Computed values

At the r²SCAN+rVV10 level, monoclinic Ba3Ge2P4 [C2/c, No. 15] shows a V/N of 29.1 A^3/atom.